We ran HSE06 on P on the Si site paired with Ti on the Si site in beta-Si3N4 [P63/m] (charge -2, spin 1/2, about C1 symmetry, nucleus: Si with 4 N at 1.68 to 1.75 Å, 3.1 Å from the atom with the most spin, the lower in isotropic coupling's size of 2 such) (remark: the isotropic part lacks core polarization) and found that its isotropic ²⁹Si hyperfine coupling a is -19.2 MHz and its axial ²⁹Si hyperfine coupling b (A∥ = a + 2b) is -0.47 MHz.
We ran PBEsol on HSE06 geometries on a Rh interstitial defect in c-Si (charge +1, spin 1, about Td symmetry, nucleus: Si with 4 Si at 2.35 to 2.36 Å, 4.54 Å from the atom with the most spin, mean of 12 alike) (remark: not a gapped ground state in this method; the isotropic part lacks core polarization) and found that its isotropic ²⁹Si hyperfine coupling a is -4.37 MHz and its axial ²⁹Si hyperfine coupling b (A∥ = a + 2b) is -0.94 MHz.
When B on Si's site next to Cl on C's site in 4H-SiC [P63mc] (4H polytype, charge -1, spin 1/2, on the hexagonal site of C and the quasi-cubic site of Si, about C1 symmetry, nucleus: Si with 4 C at 1.88 to 1.90 Å, 2.67 Å from the atom with the most spin) is calculated with DD-PBE0 on HSE06 geometries (remark: the isotropic part lacks core polarization), the isotropic ²⁹Si hyperfine coupling a is -10.3 MHz and the axial ²⁹Si hyperfine coupling b (A∥ = a + 2b) is -1.68 MHz.
We ran PBEsol on HSE06 geometries on Os on the Si site in alpha-quartz SiO2 [P3221] (charge -1, spin 3/2, about C2 symmetry, nucleus: Si with 4 O at 1.60 to 1.62 Å, 3.03 Å from the atom with the most spin, mean of 2 alike) (remark: the isotropic part lacks core polarization) and found that its isotropic ²⁹Si hyperfine coupling a is -5.53 MHz and its axial ²⁹Si hyperfine coupling b (A∥ = a + 2b) is -0.75 MHz.